Calculated properties

When unstrained SnO2 (rutile, P42/mnm) is measured, the band gap is 3.5 eV. DD-RSH-CAM gives rutile SnO2 [P42/mnm] (-3% uniaxial strain along [001], other dimensions held) a computed Eg of 4.56 eV.
HSE gives MgTiSiO5 [Cc] a computed Eg of 4.72 eV.
HSE predicts that tetragonal potassium azide (-3% uniaxial strain along [100], other dimensions held) has a computed Eg of 5.56 eV.
MS2 gives Al5 Ta3 [Cmmm] a computed Eg of 0.00 eV.
M06-SX gives Nb2SnS6 [P-3m1] a computed Eg of 0.00 eV.
HSE06+D3(BJ) gives W2VS5Te [Cm] (remark: doubtful) a computed Eg of 0.28 eV.
LC-ωPBE gives B1 Ga2 P3 [Cmc21] (-0.75% uniaxial strain along [010]) a computed Eg of 6.24 eV.
AM05 predicts that F1 N2 Rb2 [C2/m] has a computed Eg of 0.00 eV.
Experiment gives ZnSe (F-43m) a band gap of 2.6 eV (300 K). r²SCAN predicts that ZnSe [Fm-3m] has a computed Eg of 0.00 eV.
HSE gives As2 Rh1 Ru1 Y1 [I-4m2] a computed Eg of 0.00 eV.
HSE12 predicts that Ga4BP4Sb [R3m] (at 3 GPa) has a computed Eg of 0.00 eV.
HSE12 predicts that Au2 In2 La1 [I4/mmm] has a computed Eg of 0.00 eV.